First-principles data

tetragonal HfSiO₄ in I4₁/amd, Al_Si-Al_Si associate, charge -1, spin 1/2, about Cs symmetry, nucleus: Si with 4 O at 1.62 to 1.63 Å, 3.95 Å from the atom with the most spin | r2SCAN on HSE06 geometries (remark: this charge is never the stable one) | spin density integrated over the atom's Voronoi cell: 0.000 electrons